At the r²SCAN+rVV10 level, Sr4N2I in R-3m, no. 166 shows a formation energy per atom of -1.07 eV atom⁻¹.